| formula | symmetry | system | functional | remark | surface energy [J/m^2] | measured |
|---|---|---|---|---|---|---|
| C40 chromium disilicide | - | (0001) slab, 12.7 Å thin film | r²SCAN | doubtful: it includes the strain energy of another functional's geometry | 2.00 | - |
| α-zirconium | - | (11-20) slab, 9.6 Å thin film | r²SCAN | - | 1.75 | Zr (α (hcp), P63/mmc): mean surface energy 1.9 J/m² |
| tetragonal cupric oxide | P4₂/mmc | (101) slab, 10.3 Å thin film | GGA-PBE | - | 0.61 | - |
| 1T-platinum ditelluride | - | (10-10) slab, 10.5 Å thin film | PET-MAD-S 1.6 (machine-learned potential) | - | 0.57 | - |